First-principles data

Q: What does DFT (PBEsol) give for the band of the rock of CH3 bonded to Si (mixed with the rock of CH3 bonded to Mo and Si; the higher in wavenumber of 2 such; one mode per cell) at the reacting site before the step F* + SiMe3* → SiMe3F (earlier: SiMe3F dissociates at its bond to F) on clean Mo(110) surface (1.1 nm² supercell) (remark: such values missed their lab check in r2SCAN+rVV10)?
A: The harmonic frequency is 787 cm⁻¹.

Task: estimate the r²SCAN on HSE06 geometries result for platinum substituting for aluminum (PtAl) in corundum (aluminium oxide) (charge +2, spin 1/2, about C1 symmetry, nucleus: Pt with 6 O at 1.90 to 1.98 Å, part of the defect and with the most spin) (remark: transition-metal guests' couplings missed their lab check; the orbital term is left out, and may be large; in a test radical the isotropic part was over 25% off the all-electron value).
Answer: anisotropic ¹⁹⁵Pt hyperfine coupling constant b (A∥ = a + 2b) -137 MHz

Task: estimate the PBEsol ΔSCF on r²SCAN+rVV10 geometries result for a C atom (in C12H33HfN4; bonded to 2 H, N and C; C-N 1.49 Å, C-C 1.52 Å; one of 2 alike) of reacted Hf(NEtMe)4 (turned into C12H33HfN4 (with H from the slab, on O)) on hydroxylated bixbyite In2O3(111), with 3.4 bridging OH per nm² (coverage 0.56 per nm²) (remark: not checked against measurements; other products may be lower).
Answer: XPS chemical shift of C 1s vs. C bonded to 2 H, N and C in Hf(NEtMe)4(g) -0.47 eV

Task: estimate the ωB97X-D3(BJ) result for the product complex of the gas-phase ligand exchange Ti(CH3)CpCl2 + Al(CH3)3 → Ti(CH3)2CpCl + Al(CH3)2Cl (spin-zero state).
Answer: entropy with respect to the infinitely separated reactants (298 K, 1 bar) -199.6 J/(mol K), internuclear distance R(Cl–Al) of the additional bond between the two reactant fragments 2.26 Å, MBO(Cl–Al) for the additional bond between reactants 1 and 2 0.64 and total Hirshfeld charge of the reactant 1 fragment 0.11 e

Q: What does r2SCAN meta-GGA give for an O atom (bonded to 3 In and 1 Ga; 2.42 Å from the defect) at an O vacancy (charge +2; the missing O was bonded to 2 In and 2 Ga; nearest metals Ga at 2.3 Å, Ga at 2.3 Å, In at 2.4 Å, In at 2.4 Å and In at 3.6 Å) in amorphous In-Ga mixed oxide with a molar In-to-Ga ratio of 2:1 (remark: not checked against measurements; a learned potential made the glass; without the cell's charged background, about 0.2 eV higher per unit of positive charge; with the core hole its sign may differ)?
A: The O 1s binding energy shift in the initial-state approximation, relative to the O mean in the pristine film is 0.67 eV and the ΔEB(O 1s, initial state) with respect to the same site in the defect-free cell is 0.78 eV.

Q: What does r²SCAN+rVV10 give for a surface O atom (bonded to H and Hf, and to Al of the adsorbate; level with the adsorbate-free surface's top heavy atom) beside the adsorbed product of the step O-H* + AlMe3 → O-AlMe2* + CH4 on hydroxylated monoclinic HfO2(-111), with 2.3 terminal OH, 2.3 bridging OH and 2.3 H2O per nm² (coverage 0.76 per nm²) (remark: the product may have lower forms)?
A: The oxygen–hydrogen bond length is 0.97 Å, the oxygen–hafnium bond length is 2.20 Å and the interatomic distance of the O-Al bond (substrate to adsorbate) is 1.81 Å.

Q: What does r2SCAN meta-GGA give for an H atom (of a hydroxyl; nearest O at 0.981 and 2.53 Å; its O has Zn at 2.08 Å (which has 5 O), In at 2.17 Å (6 O), In at 2.32 Å (6 O)) at interstitial H (charge -1; as a hydroxyl; nearest metals In at 2.2 Å, In at 2.5 Å, Zn at 2.5 Å, In at 2.9 Å and Zn at 3.2 Å) in amorphous In-Zn mixed oxide with a molar In-to-Zn ratio of 2:1 (remark: such values missed their lab check, which had only other elements; a learned potential made the glass; it may ionize in a larger cell; metals trap two of the electrons, and in HSE06 such forms are almost never as stable as charge +1)?
A: The ²H quadrupole coupling constant C_Q is 0.263 MHz and the EFG asymmetry parameter η is 0.07.

Task: estimate the PBEsol + harmonic transition-state theory on rescaled r²SCAN geometries and vibrations result for an excess fluorine atom in a-Ti35Al15N50 (avg. over cells, w/o tunneling) (remark: not checked against measurements; the glass itself settled at a saddle, which makes this unsure; a cell of the glass isn't fully settled; the settled glass's own saddles weren't calculated, which makes the barrier unsure; a most stable site has a host atom moved to another place, and a lower one may have been missed; for H in metallic glasses such barriers are mostly above the measured ones; a learned potential made the glass; may be off by several orders of magnitude).
Answer: diffusion coefficient at 25 °C as log₁₀(D/(m²/s)) -53.4, diffusion coefficient at 100 °C as log₁₀(D/(m²/s)) -44.0 and diffusion coefficient at 400 °C as log₁₀(D/(m²/s)) -27.4

Q: What does RPBE-D3//r²SCAN+rVV10 give for HBr on pristine cubic (zinc-blende) ZnS(110) (coverage 0.82 per nm², reacted: split into Br (on Zn) and H (on S), 1 Br-H bond opened) (remark: the same calculation in r2SCAN+rVV10 missed its lab check; other products may be lower)?
A: The reactive adsorption energy from the gas (negative if exothermic) is -0.54 eV.

Q: What does TASK give for P replacing one Si atom near the interface of the Si2N2O/Si(001) stack after H addition (3.5 Å from interface 1 on the Si side) (remark: one site in one model; an unsure charge correction; the same calculation in HSE06 missed its lab check)?
A: The defect level (+2/+1) above EV of silicon is 0.52 eV.

Q: What does r²SCAN molecular dynamics give for the Te primary knock-on atom (PKA) in Sb2Te3 (antimony tritelluride) (Bi2Te3-type, 6 Sb nearest neighbours, 140 atoms, 0 K, lattice fixed at r2SCAN+rVV10, PKA launched about 3° off [0001], 48° away from a bonded neighbour, passing 2.4 Å from the Sb atom lying 2.1 Å ahead)?
A: The highest kinetic energy reached by any atom except the primary knock-on atom after a recoil of 6.91 eV is 0.5 eV, the highest kinetic energy reached by any atom except the primary knock-on atom after a recoil of 8.29 eV is 0.6 eV, the highest kinetic energy reached by any atom except the primary knock-on atom after a recoil of 9.95 eV is 0.7 eV, the highest kinetic energy reached by any atom except the primary knock-on atom after a recoil of 10.9 eV is 0.8 eV and the highest kinetic energy reached by any atom except the primary knock-on atom after a recoil of 11.9 eV is 0.7 eV.

Task: estimate the r²SCAN on r²SCAN+rVV10 geometries result for an O atom (in C5H15N2O3Sn; bonded to O and Sn) of the adsorbed product of the step O-SnMe(NMe2)2* + O3 → O-Sn(NMe2)2(OOOMe)* (earlier: SnMe(NMe2)3 binds at O-H and loses NMe2 as HNMe2) on α-cristobalite SiO2(101) with 4.9 Q³ silanols/nm² (surface coverage 0.61 nm⁻²) (remark: the product may have lower forms; less sure, as electrons probably drifted into a level that the hole pulls down).
Answer: Bader charge on core-ionised O, counting the hole's positive charge -0.33 e and screening electrons gained by the adsorbate with the core hole (Bader count, which overstates charge transfer) 0.12